* LiLaSe2 [R-3m]: GGA-PBEsol volume 25 Å³ per atom
* CaCd2ZnSe4 [R3m]: HSE calculated band gap 1.8 eV
* In2Al2Te3S3 [Cm]: r²SCAN+D3(BJ) energy of formation -0.7 eV per atom
* CoCu8 [I4/mmm]: r²SCAN+rVV10 volume 11 Å³ per atom
* Sc2SnO [R-3m]: HSE calculated band gap 0.0 eV
* Sr2TiGaN [P4/mmm]: SevenNet-l3i5 (machine-learned potential) lowest optical phonon at the zone centre (negative if imaginary) -119.9 cm⁻¹
* A15 V3Si [Pm-3n], -3% strain along [110], no Poisson relaxation: PET-MAD-S 1.6 (machine-learned potential) (remark: without LO-TO splitting) top optical phonon 390 cm⁻¹
* Sc2NiAl [P4/mmm]: HSE density of states within about 0.2 eV of the Fermi level 0.420 states/eV per atom, mean Fermi velocity 5.979 10⁵ m/s